GGA-PBEsol gives the (11-20) surface of Eu in P63/mmc (11.4 Å film) an average nearest-neighbor distance ⟨dNN⟩ of 3.697 Å, a slab thickness between the outermost nuclei of 9.773 Å and a shortest interatomic contact of 3.670 Å.